Compound  Symmetry  Theory  Electron effective mass [electron masses]
Bi1 F3 N1  C2/c, monoclinic  r²SCAN  4.00
Br8 Li6 Ni1  Fm3̄m, cubic  r2SCAN+U  4.10
C₁₂H₈FN₂O₂V  P1̄, triclinic  r2SCAN+rVV10  7.90
MnIn2Br4  Fddd  r2SCAN+U+rVV10  0.92
Na4 Np1 O5  I4/m, tetragonal  r²SCAN  6.80
Sr2SeS  R3m  r2SCAN+rVV10  0.58
C10H10N2O7S2Zn2  C2/c  r2SCAN+rVV10  7.50
As1 Mn1 O8 Y2  I4̄m2, tetragonal  r2SCAN+U  11.00
La2 Li3 Pu1 Se6  C2/m, monoclinic  r2SCAN+rVV10  13.00
Cu2 Hg1 Se3 Sn1 Te1  Cm, monoclinic  HSE06 + spin-orbit coupling  0.06
H6 K2 Mn1 O6  R3̄, rhombohedral  r2SCAN+U  4.20
KLiIBr  P3m1  r2SCAN+rVV10  0.38